First-principles data

Crystal & System & Method & Remark & Result \\
\hline
Ir(111), with a quarter layer of O in fcc hollows (2×2) & Cl atom (bonded to Si, and to Ir of the surface) of intact adsorbed SiCl2, coverage 0.98 per nm² & r2SCAN+rVV10 & a bond of the surface opens & Cl-Si bond distance 2.19 Å; interatomic distance of the Cl-Ir bond (adsorbate to substrate) 2.46 Å; vertical position with respect to the top non-H surface atom prior to adsorption 1.3 Å \\
amorphous HfO$_{2}$ surface with OH at an areal density of 6.7 nm⁻² & Cl atom (bonded to Si; accepting 2 H bonds from O) of intact adsorbed SiH3Cl, θ = 0.84 nm⁻² & r2SCAN+rVV10 & one small patch, and a learned potential made the glass; at best metastable, as a reacted form is lower & Cl-Si bond distance 2.28 Å; minimum H···A hydrogen-bond distance with this atom as acceptor A and O as donor 2.33 Å; vertical position with respect to the top non-H surface atom prior to adsorption 0.6 Å \\